First-principles data

We ran r²SCAN+U on tetragonal Ge2 Mn1 O6 [P4_2/mnm, no. 136] and found that its O 2p electron count per atom (filled states) is 5.0 and its centroid of the occupied O 2p PDOS (E_VBM = 0) is -3.44 eV.
We ran r²SCAN+rVV10 on RbInP2Se6 [P-1] and found that its enthalpy of formation is -0.56 eV atom⁻¹.
We ran r2SCAN on orthorhombic Ni1 Sc1 Zr2 [Cmcm, no. 63] and found that its size of the Zr NMR quadrupolar coupling C_Q is 20.7 MHz, its Zr NQR frequency ν_NQR (highest line) is 5.72 MHz, its main component V_zz of the EFG tensor at Ni is 6.61 ×10²¹ V/m², its EFG asymmetry parameter η at the Ni site is 0.01, its size of the Ni NMR quadrupolar coupling C_Q is 25.9 MHz and its Ni NQR frequency ν_NQR (highest line) is 13.0 MHz.
We ran r²SCAN shifted to the HSE06 gap on tetragonal Pd4 Sb4 Ti1 Zr2 [I-42m, no. 121] and found that its computed onset energy in excess of the band gap E_g is 0.65 eV, its absorption threshold for vertical transitions at α = 10 μm⁻¹ is 1.63 eV, its linear absorption coefficient (direct transitions, 589 nm) is 59 per μm and its theoretical maximum power conversion efficiency of a 0.5 μm thick solar cell from direct absorption is 15.1 %.
When triclinic C22H12N6NiS4 [P-1, no. 2] is calculated with r²SCAN+rVV10, the effective mass of holes in a direction inclined at 9° to [10−1] is 0.99 m_e and the effective hole mass at 24 degrees from the direction perpendicular to the a–c plane is 4.8 m_e.
When Cu5Co19O32 [Cm] is calculated with r²SCAN+U, the energy above the convex hull is 5 meV atom⁻¹ and the density is 6.20 g/cc.
When tetragonal cuprous sulfide is calculated with r2SCAN, the d_NN(Cu–S) is 2.27 Å.
We ran r2SCAN on Y2Pd3Ge5 [Ibam] and found that its real part ε_1 of the complex permittivity for 633 nm light is -1.7 and its ε″(633 nm) is 20.